DFT results

Q: What does r²SCAN give for an O atom (bonded to 2 Ga and 1 Zn; 3.93 Å from the defect) at interstitial H (charge -1; as a hydroxyl; nearest metals Ga at 2.4 Å, Zn at 2.6 Å, Zn at 2.8 Å, In at 2.9 Å and Ga at 3.0 Å) in amorphous In-Ga-Zn-O (In:Ga:Zn = 4:2:3) (remark: such values missed their lab check; a learned potential made the glass; metals trap two of the electrons, and in HSE06 such forms are almost never as stable as charge +1)?
A: The ¹⁷O quadrupolar coupling constant C_Q is 4.39 MHz and the η_Q is 0.89.

Task: estimate the r²SCAN result for an O atom (bonded to 2 In and 1 Ga at 1.82 to 2.12 Å) in non-crystalline InGaZnO4 (quenched structure 1, no defects) (remark: such values missed their lab check; a learned potential made the glass).
Answer: ¹⁷O quadrupolar coupling constant C_Q 3.97 MHz and η_Q 0.28

Task: estimate the r²SCAN result for an O atom (bonded to 2 In, 1 Ga and 1 Zn; 3.76 Å from the defect) at an O vacancy holding one H (charge +1; as H on metal; the missing O was bonded to 3 In and 1 Ga; nearest metals In at 2.0 Å, In at 2.2 Å, In at 2.3 Å, Ga at 2.8 Å and Zn at 3.2 Å) in amorphous In-Ga-Zn-O (In:Ga:Zn = 3:1:2) (remark: such values missed their lab check; a learned potential made the glass).
Answer: ¹⁷O quadrupolar coupling constant C_Q -0.95 MHz and η_Q 0.86

Task: estimate the HSE06 on r2SCAN geometries result for an O atom (bonded to 2 Ga and 1 Zn; to 3 Ga without the defect; 1.81 Å from the defect) at an O vacancy holding two H (charge +2; as one H on metal and a hydroxyl; the missing O was bonded to 2 Ga and 1 Zn; nearest metals Ga at 1.7 Å, Zn at 1.9 Å, Ga at 2.5 Å, Ga at 3.1 Å and In at 3.5 Å) in amorphous In-Ga-Zn-O (In:Ga:Zn = 1:3:2) (remark: such values missed their lab check; a learned potential made the glass).
Answer: ¹⁷O quadrupolar coupling constant C_Q 5.31 MHz